Computed values

Within Tersoff (force field), SiGe [Pmma, orthorhombic] (-2.4% uniaxial strain along [001]) is found to have a lowest optical phonon frequency at Γ (imaginary shown as negative) of 176.3 cm^-1.

AgNiAsCl [R3m] (at 20 GPa) was studied in GGA-PBEsol, where its unit-cell parameter a equals 2.980 Å, its c-axis length equals 22.50 Å, its crystal density equals 7.975 g/cm3, its mean nearest-neighbor separation equals 2.317 Å, its shortest bond length from As to its first coordination sphere equals 2.261 Å and its longest As–neighbour distance in the first coordination sphere equals 2.385 Å.

Ta$_2$AsP [Imm2, orthorhombic] (-3% biaxial strain in the (001) plane, other dimensions held) was studied in r²SCAN, where its DOS near E$_F$ (about ±0.2 eV) equals 0.114 states/eV per atom, its total energy per atom referenced to zero strain equals 50.89 meV/atom and its average in-plane stress (tensile positive) equals -17.48 GPa.

Hf2WVO8 [Cmmm] (-1% biaxial strain in the (100) plane) was studied in r²SCAN, where its V/N equals 11.7 Å^3/atom.